TiCr₂Pd₉ in P4/mmm by MACE-MPA-0 (machine-learned potential) -> volume per atom 15 Å3/atom
Mn₄SnC₂As in P-6m2 by r2SCAN (remark: not the ground state; doubtful) -> volume per atom 13 Å3/atom
HfRh₃B in Pm-3m by MACE-MPA-0 (machine-learned potential) -> volume per atom 14 Å3/atom
BaRu₂Ge₂ in Fddd, biaxial ε∥ = +3%, (010) plane by r2SCAN -> volume per atom 22 Å3/atom
Tl₂GeSe₃ in P-1, biaxial ε∥ = +0.75%, (001) plane by r2SCAN -> volume per atom 31 Å3/atom
MnFe4Pt3Co4 in Pmmm by HSE06 (remark: doubtful: it relaxed to a cell whose proportions differ from the given one's by over 8%) -> volume per atom 13 Å3/atom
AgCuCdSiTe₄ in I-4, biaxial ε∥ = -0.8%, (001) plane by PET-OMat-S (machine-learned potential) -> volume per atom 30 Å3/atom
BaZrPd₂Sb₂ in P-3m1, biaxial ε∥ = -3%, (0001) plane by r2SCAN -> volume per atom 24 Å3/atom
NaIF6 in R-3m by r2SCAN -> volume per atom 17 Å3/atom
ZnGa2Se4 in Fd-3m, -1.5% uniaxial strain along [110] by PBEsol -> volume per atom 21 Å3/atom
MgCd₃SeTe₃ in Amm2 by MACE-MPA-0 (machine-learned potential) -> volume per atom 34 Å3/atom
Zr₃Al₄ in Immm by r2SCAN -> volume per atom 19 Å3/atom
FeRhPd₂ in P4/mmm, parallel spin configuration by r2SCAN -> volume per atom 14 Å3/atom
GeTa₄C₄Sn in I-4 by r2SCAN -> volume per atom 16 Å3/atom
Sc₆Bi₂SbTe₃ in C2/m, biaxial ε∥ = -3%, (001) plane by HSE06 -> volume per atom 25 Å3/atom
MgCd3S3Se in Pmmm by BEEF-vdW -> volume per atom 21 Å3/atom
PtCo3Ni in R3m, -0.75% uniaxial strain along [010] by PET-OMat-S (machine-learned potential) -> volume per atom 12 Å3/atom
MgCu₂In₂S₅ in P1 by r2SCAN -> volume per atom 22 Å3/atom
HfTiPd₂Ni₂Al₂ in Pmn2₁, biaxial ε∥ = -2%, (001) plane by PBEsol -> volume per atom 14 Å3/atom
Fe₅Ga₃ in Cmmm by PBEsol -> volume per atom 12 Å3/atom
PbBiAsSe₅ in P-1 by r2SCAN -> volume per atom 30 Å3/atom
LaYO₃ in R-3, at 9 gigapascals by SCAN+rVV10 -> volume per atom 15 Å3/atom
Bi₄Se₃Te₃ in R3m by MACE-MPA-0+D3(BJ) (machine-learned potential) -> volume per atom 31 Å3/atom
TaNbRe₄Mo₂ in P-4m2 by PBEsol -> volume per atom 15 Å3/atom